DFT results

BiOPb$_4$Sb in No. 107 was studied in r2SCAN, where its formation enthalpy equals -0.29 eV per atom. Cu$_2$MgTa in No. 47 was studied in HSE06, where its calculated energy band gap equals 0.00 eV.